Simulation summary

- rhombohedral indium aluminum gallium oxide (In2AlGaO6) (R3, No. 146), -2% biaxial strain in the (0001) plane: PET-MAD-S 1.6 (machine-learned potential) volume 10 Å³ per atom
- trigonal cesium barium zirconium sulfide (Cs2BaZrS4) (P-3m1, No. 164), at 2 GPa: GGA-PBE change in volume -6.426 %
- hexagonal tantalum indium sulfide (TaInS2) (P-6m2, No. 187), +1.5% uniaxial strain along [1-100], other dimensions held: r2SCAN+SOC density of states within about 0.2 eV of the Fermi level 0.308 states/eV per atom, mean Fermi velocity 5.350 10⁵ m/s
- La4FeCuO8 (Cmmm), -0.8% biaxial strain in the (010) plane: GGA-PBEsol longest distance from Fe to its first shell of neighbours 1.874 Å, strain normal to the (010) plane 0.593 %
- hexagonal FeCo9 intermetallic (P-6m2, No. 187): SevenNet-0 (machine-learned potential) (remark: without LO-TO splitting) highest zone-center phonon frequency 290 cm⁻¹
- WC-type NbN, +1% uniaxial strain along [0001]: LDA density of states within about 0.2 eV of the Fermi level 0.116 states/eV per atom, energy relative to the unstrained cell 2.498 meV/atom, uniaxial stress, positive in tension 7.648 GPa
- trigonal CoAgAl intermetallic (P3m1, No. 156): EAM (force field) bulk modulus 133 GPa
- trigonal Co2Ni2SiGe (P3m1, No. 156): MS2 density of states within about 0.2 eV of the Fermi level 0.482 states/eV per atom, spin polarisation near the Fermi level -14.39 %, largest spin moment on one atom 1.242 μB